ordered AgGa0.5In0.5S2 [No. 82] by PET-OMAD-S (machine-learned potential) => GH 15.50 GPa, modulus of elasticity (Hill average) 43.03 GPa, C11 77.71 GPa, C12 60.14 GPa, C13 56.27 GPa, C33 74.61 GPa
MgZn5S3Se3 [P3m1], +2.4% biaxial strain in the (0001) plane by r²SCAN (remark: without LO-TO splitting) => top zone-centre optical mode 352 cm-1
Fe1 Pt4 Ru3 [No. 139] by HSE06 (remark: not the ground state) => net magnetization 1.06 μ_B/atom
C1 Sn1 [No. 136], under uniaxial strain of -0.5% in the [001] direction by r²SCAN => strain-induced change in total energy 0.336 meV/atom, uniaxial tensile stress (negative in compression) -1.282 GPa